First-principles data

Q: What does r²SCAN give for Y2Fe3Ir2B4 (Fmmm)?
A: The DOS at EF is 0.15 per eV per atom.

Task: estimate the r2SCAN+rVV10 result for C4H2Cl2N2S (P21/c).
Answer: effective mass of electrons at an angle of 13° to [101] 5.9 m0, effective mass mn* for electrons 27° away from the a axis 8.7 m0 and electron mass parallel to the b-axis 9.5 m0

Q: What does r²SCAN give for Sc2HfPd3 (Cmmm)?
A: The zz component of the Sc electric-field-gradient tensor in its principal axis system is -0.53 ×10²¹ V/m², the quadrupole asymmetry parameter for scandium is 0.92, the size of the Sc NMR quadrupolar coupling CQ is 2.80 MHz, the highest nuclear quadrupole resonance frequency of scandium is 0.546 MHz, the zz component of the Hf electric-field-gradient tensor in its principal axis system is 4.69 ×10²¹ V/m² and the quadrupole asymmetry parameter for hafnium is 0.29.

Task: estimate the HSE result for FrCaAsO4 (P21/m).
Answer: computed energy band gap 5.45 eV